formula, system, method, remark, result
Cl substituting for Co at the coincidence interface of Si-terminated CoSi2(111) with N-terminated wurtzite AlN(000-1), "substituting on the most open Co site, one solute atom per 1.10 nm², matched at 9:13 surface cells, rotated by 13.9°, AlN strained by 0.7% and 0.7%", DFT-r2SCAN, "not checked against measurements; an idealized interface, with no sites tried inside the AlN; the solute relaxes over 1 Å off that site", energy of the segregated solute minus that of the solute on a substitutional site in bulk CoSi2 -1.09 eV
Cl substituting for Si at the symmetric Σ3 [1-10] tilt grain boundary with (112) boundary plane in fluorite CoSi2, 1.04 nm² per solute atom, DFT-r2SCAN, not checked against measurements, energy change on moving the solute from a substitutional site in bulk CoSi2 to the most stable segregation site -1.17 eV